Formula & System & Theory & Remark & Distance from the chlorine atom to its nearest aluminum neighbor [Å] & Distance from the chlorine atom to its nearest rhodium neighbor [Å] \\
\hline
the transition state for diffusion of Cl into the Al/Rh-terminated RhAl(110) surface & 1.3 Cl atoms/nm², between its most stable site on the surface and that 2.15 to 4.3 Å deep & rev-vdW-DF2 & the saddle leads to a state with a displaced host atom & 2.17 & 2.20 \\